Calculated properties

When Li2In2GeSe6 in Cc, No. 9 is calculated with r2SCAN+rVV10, the modulus of rigidity (G) is 15.9 GPa, the elastic modulus is 39.8 GPa, the ν is 0.26, the density is 4.63 g cm⁻³, the bulk modulus B is 26.7 GPa and the universal anisotropy index A^U is 0.34. In experiments on Li2In2GeSe6 (Cc), the density is 4.642 g/cm³ (monoclinic, X-ray density).
When RbKOs2O8 in I-4m2, No. 119 is calculated with r2SCAN, the Rb 4p PDOS per atom integrated over occupied states is 6.0, the DOS-weighted average of E − E_VBM over occupied Rb 4p states is -10.77 eV, the K 3p PDOS per atom integrated over occupied states is 6.0, the DOS-weighted average of E − E_VBM over occupied K 3p states is -13.60 eV, the Os 5d PDOS per atom integrated over occupied states is 4.8 and the DOS-weighted average of E − E_VBM over occupied Os 5d states is -7.54 eV.